{"formula": "Y2Se2S", "sg": "Cmcm", "xc": "r²SCAN", "bulk over shear modulus": 2.14, "longitudinal sound speed [km/s]": 4.94, "transverse sound speed [km/s]": 2.65, "mean sound speed [km/s]": 2.96, "Debye temperature [K]": 302, "minimum lattice thermal conductivity [W/(m K)]": 0.67}
{"formula": "MnCoRhAl", "sg": "F-43m", "xc": "r²SCAN", "remark": "metallic, and in good metals electrons carry most of the heat", "bulk over shear modulus": 1.75, "longitudinal sound speed [km/s]": 6.13, "transverse sound speed [km/s]": 3.49, "mean sound speed [km/s]": 3.88, "Debye temperature [K]": 492, "minimum lattice thermal conductivity [W/(m K)]": 1.3}
{"formula": "TiO(SeO4)", "sg": "C2/c", "xc": "r²SCAN", "bulk over shear modulus": 1.53, "longitudinal sound speed [km/s]": 5.54, "transverse sound speed [km/s]": 3.28, "mean sound speed [km/s]": 3.63, "Debye temperature [K]": 458, "minimum lattice thermal conductivity [W/(m K)]": 1.2}
{"formula": "Ba2Ca2Bi2S", "sg": "I4/mmm", "xc": "r²SCAN+rVV10", "bulk over shear modulus": 1.48, "longitudinal sound speed [km/s]": 3.62, "transverse sound speed [km/s]": 2.16, "mean sound speed [km/s]": 2.39, "Debye temperature [K]": 215, "minimum lattice thermal conductivity [W/(m K)]": 0.41}
{"formula": "Mg4Ag3Zn", "sg": "R-3m", "xc": "r²SCAN", "remark": "metallic, and in good metals electrons carry most of the heat", "bulk over shear modulus": 2.20, "longitudinal sound speed [km/s]": 4.37, "transverse sound speed [km/s]": 2.32, "mean sound speed [km/s]": 2.60, "Debye temperature [K]": 296, "minimum lattice thermal conductivity [W/(m K)]": 0.73}
{"formula": "La5AlSe4", "sg": "I4/m", "xc": "r²SCAN+rVV10", "remark": "metallic, and in good metals electrons carry most of the heat", "bulk over shear modulus": 1.87, "longitudinal sound speed [km/s]": 4.38, "transverse sound speed [km/s]": 2.45, "mean sound speed [km/s]": 2.73, "Debye temperature [K]": 264, "minimum lattice thermal conductivity [W/(m K)]": 0.54}
{"formula": "Ba6Ge2O", "sg": "P21/c", "xc": "r²SCAN", "bulk over shear modulus": 1.88, "longitudinal sound speed [km/s]": 2.83, "transverse sound speed [km/s]": 1.58, "mean sound speed [km/s]": 1.76, "Debye temperature [K]": 156, "minimum lattice thermal conductivity [W/(m K)]": 0.30}
{"formula": "Zr5Si2Te", "sg": "I4/mcm", "xc": "r²SCAN", "remark": "metallic, and in good metals electrons carry most of the heat", "bulk over shear modulus": 1.54, "longitudinal sound speed [km/s]": 6.08, "transverse sound speed [km/s]": 3.59, "mean sound speed [km/s]": 3.97, "Debye temperature [K]": 435, "minimum lattice thermal conductivity [W/(m K)]": 1.0}
{"formula": "Sc3Mg2Ni3", "sg": "P63/mcm", "xc": "r²SCAN", "remark": "metallic, and in good metals electrons carry most of the heat", "bulk over shear modulus": 2.92, "longitudinal sound speed [km/s]": 5.31, "transverse sound speed [km/s]": 2.57, "mean sound speed [km/s]": 2.89, "Debye temperature [K]": 334, "minimum lattice thermal conductivity [W/(m K)]": 0.87}
{"formula": "NaClO4·H2O", "sg": "C2/c", "xc": "r²SCAN", "bulk over shear modulus": 2.21, "longitudinal sound speed [km/s]": 3.48, "transverse sound speed [km/s]": 1.85, "mean sound speed [km/s]": 2.07, "Debye temperature [K]": 268, "minimum lattice thermal conductivity [W/(m K)]": 0.76}
{"formula": "Li2Pb2CuB4O10", "sg": "C2/c", "xc": "r²SCAN", "bulk over shear modulus": 1.92, "longitudinal sound speed [km/s]": 4.60, "transverse sound speed [km/s]": 2.55, "mean sound speed [km/s]": 2.84, "Debye temperature [K]": 369, "minimum lattice thermal conductivity [W/(m K)]": 1.0}
{"formula": "Mn2P3O10", "sg": "P-1", "xc": "r²SCAN+U", "bulk over shear modulus": 2.22, "longitudinal sound speed [km/s]": 5.21, "transverse sound speed [km/s]": 2.76, "mean sound speed [km/s]": 3.09, "Debye temperature [K]": 370, "minimum lattice thermal conductivity [W/(m K)]": 0.97}